First-principles data

- Ti3Pd7 (C2/m): hybrid DFT (HSE06) (remark: doubtful: it includes the strain energy of another functional's geometry) heat of formation -0.74 eV/atom
- monoclinic BiBaLi4Sb (#10): DFT (LDA) (remark: doubtful: it includes the strain energy of another functional's geometry) heat of formation -0.81 eV/atom
- monoclinic CuCoPtTi (#11): DFT (PBEsol) heat of formation -0.45 eV/atom
- TlHgCl3 (Pnma): hybrid DFT (HSE06) (remark: doubtful: it includes the strain energy of another functional's geometry) heat of formation -0.87 eV/atom
- orthorhombic AuFrSe (#63): TM (remark: doubtful: it includes the strain energy of another functional's geometry) heat of formation -0.64 eV/atom
- Ta2BSe2 (R-3m): r2SCAN+D3(BJ) heat of formation -0.91 eV/atom
- Cu4Cd2HfSnS8 (Amm2): hybrid DFT (HSE06) heat of formation -0.71 eV/atom
- tetragonal Pd2ErSi2 (#139): PET-OMat-S (machine-learned potential) heat of formation -0.93 eV/atom
- orthorhombic HgCd2S3 (#36): DFT (r2SCAN) heat of formation -0.59 eV/atom
- hexagonal Ag2K (#194): hybrid DFT (HSE06) (remark: doubtful: it includes the strain energy of another functional's geometry) heat of formation 0.03 eV/atom
- monoclinic W8Nb2Ta (#12): r2SCAN+rVV10 heat of formation -0.06 eV/atom
- tetragonal NbHf2CN2 (#107): r2SCAN+SOC (remark: doubtful: it includes the strain energy of another functional's geometry) heat of formation -1.44 eV/atom
- tetragonal ordered Sc2Al0.5In0.5Si2 (#83): SCAN+rVV10 heat of formation -0.71 eV/atom
- cubic Cr23C6 (#225): r2SCAN+rVV10 heat of formation 0.08 eV/atom [experimental value: formation enthalpy = -341 kJ/mol (298.15 K, oxygen-saturated carbide, third-law CO equilibrium)]
- monoclinic Ga5InMg6 (#12): DFT (PBEsol) heat of formation -0.13 eV/atom
- hexagonal GaCuTi (#189): WC (remark: doubtful: it includes the strain energy of another functional's geometry) heat of formation -0.30 eV/atom